DFT results

Within derived from diffusion Monte Carlo on cohesion (with LDA's fixed nodes) and from the RPA on formation and cohesion (on r2SCAN's orbitals), Mg<sub>3</sub>Se<sub>2</sub>S [Cc, #9] is found to have an amount by which the random phase approximation underestimates the cohesive energy of 0.19 eV per atom.
La2SnTe [I41/amd] was studied in HSE06 hybrid DFT, where its calculated band gap E<sub>g</sub> equals 0.00 eV.
LaSiTe<sub>3</sub> [R-3, #148] was studied in r2SCAN+rVV10, where its net magnetic moment μ equals 0.00 μB per atom.
hexagonal FeYO<sub>3</sub> [P6<sub>3</sub>/mmc, #194] was studied in r2SCAN meta-GGA, where its largest site-resolved magnetic moment equals 3.71 μ_B, its volume magnetization μ<sub>0M</sub> equals 0.00 T and its lowest energy among non-FM spin configurations, referenced to FM equals -222 meV per magnetic atom. Experiment gives FeYO3 (Pnma) a saturation magnetisation of 0.01049 T (weak ferromagnetism of canted antiferromagnet).
Within r2SCAN meta-GGA, Co<sub>9</sub>Si<sub>4</sub>B<sub>2</sub> [I-42m, #121] is found to have a bulk modulus of 238 GPa.
Tl<sub>2</sub>FeLa<sub>6</sub> [C2/m, #12] was studied in PBEsol+DMFT at 600 K with a fixed double counting, paramagnetic, where its E<sub>g</sub> (DMFT, paramagnetic) equals 0.0 eV, its m*/m<sub>DFT</sub> from DMFT equals 1.02, its Sommerfeld coefficient γ per formula unit from DMFT equals 15.8 mJ/(mol K²), its largest DMFT instantaneous local moment m<sub>inst</sub> along the spin quantisation axis equals 1.68 μ_B and its maximum single-axis long-lived local moment of the paramagnetic phase from DMFT equals 0.10 μ_B.
cubic BaF2 [Fm-3m] was studied in r2SCAN meta-GGA, where its mass density equals 4.90 g/cc, its energy relative to the most stable decomposition products equals -848 meV per atom and its E<sub>coh</sub> equals 5.45 eV per atom. When it is measured, the density is 4.83 g/cm³ (fluorite) and the cohesive energy is 5.297 eV per atom.
Ga<sub>2</sub>CoHf<sub>6</sub> [P-62m, #189] was studied in r2SCAN meta-GGA, where its bulk modulus equals 127 GPa.